At the rev-vdW-DF2 level, Ti$_3$NbS$_8$ (P$\bar{3}$m1) shows a volume per atom of 18.8 Å³ per atom.
At the r2SCAN level, K$_2$CdPbO$_4$ (P2/m) shows a volume per atom of 15.5 Å³ per atom.